Calculated properties

2H-SiC, +1% biaxial strain parallel to (10-10)
functional: Tersoff (force field)
E(ε) − E(0): 3.553 meV atom⁻¹
average in-plane normal stress (+ tensile, − compressive): 5.548 GPa

B3N2P (I-4m2), -1% biaxial strain parallel to (100)
functional: MACE-MPA-0+D3(BJ) (machine-learned potential)
E(ε) − E(0): 2.134 meV atom⁻¹
average in-plane normal stress (+ tensile, − compressive): -4.612 GPa

ordered ZnS0.5Te0.5 (R3m), +1.5% biaxial strain parallel to (0001)
functional: GGA-PBE
E(ε) − E(0): 3.948 meV atom⁻¹
average in-plane normal stress (+ tensile, − compressive): 1.662 GPa

Na3As-type Na3Sb, -1% biaxial strain parallel to (0001)
functional: PET-OMat-S (machine-learned potential)
E(ε) − E(0): 0.954 meV atom⁻¹
average in-plane normal stress (+ tensile, − compressive): -0.521 GPa

C (Fd-3m), -1% biaxial strain in the (001) plane
functional: GFN1-xTB (tight binding)
E(ε) − E(0): 4.262 meV atom⁻¹
average in-plane normal stress (+ tensile, − compressive): -12.44 GPa

1T-PdTe2, -4.5% uniaxial deformation along [11-20]
functional: PET-MAD-S 1.6 (machine-learned potential)
E(ε) − E(0): 10.74 meV atom⁻¹
uniaxial stress (tension positive): -2.736 GPa

ZnO (F-43m), +1.5% (001) biaxial strain, out-of-plane dimension fixed
functional: GGA-PBEsol
E(ε) − E(0): 4.503 meV atom⁻¹
average in-plane normal stress (+ tensile, − compressive): 4.248 GPa

hexagonal diamond Si (P63/mmc), +0.75% [1-100]/[11-20] shear strain
functional: PET-MAD-S 1.6 (machine-learned potential)
E(ε) − E(0): 0.117 meV atom⁻¹
τ: 0.333 GPa

delafossite AgInO2 (R-3m), +1.5% biaxial strain in the (0001) plane
functional: vdW-DF-cx
E(ε) − E(0): 3.768 meV atom⁻¹
average in-plane normal stress (+ tensile, − compressive): 2.579 GPa

LiInO2 (I41/amd), -1% biaxial strain parallel to (001)
functional: PET-OMAD-S (machine-learned potential)
E(ε) − E(0): 1.651 meV atom⁻¹
average in-plane normal stress (+ tensile, − compressive): -2.381 GPa

WC-type NbN (P-6m2), -2% biaxial strain in the (11-20) plane
functional: PET-OMAD-S (machine-learned potential)
E(ε) − E(0): 17.47 meV atom⁻¹
average in-plane normal stress (+ tensile, − compressive): -13.28 GPa

B2AsSb (P-4m2), -2.25% (001) biaxial strain, out-of-plane dimension fixed
functional: DFT-LDA
E(ε) − E(0): 16.20 meV atom⁻¹
average in-plane normal stress (+ tensile, − compressive): -7.664 GPa